{"formula": "CrNa₂Se₆Zr₂", "sg": "C2/m, No. 12", "xc": "r2SCAN", "effective electron mass in the b direction [mₑ]": 0.66, "conduction-band effective mass along the bc-plane normal [mₑ]": 1.1, "electron mass parallel to the c-axis [mₑ]": 3.5}
{"formula": "AlGe₄Sr₂Zn₃", "sg": "P4̄m2, No. 115", "xc": "r2SCAN", "closest Zn–Ge contact distance [Å]": 2.50, "closest Al–Ge contact distance [Å]": 2.62, "closest Sr–Zn contact distance [Å]": 3.35}